{"formula": "PbHgSeTe", "sg": "P3m1", "xc": "GLLB-SC", "reciprocal of the direction-averaged inverse hole effective mass [mₑ]": 0.360}
{"formula": "Sn2HfGeN4", "sg": "Cm", "case": "+0.75% axial strain in the [100] direction", "xc": "GGA-PBE", "reciprocal of the direction-averaged inverse hole effective mass [mₑ]": 0.590, "elastic strain energy [meV atom⁻¹]": 0.354, "σ_uniaxial (tensile > 0) [GPa]": 1.072}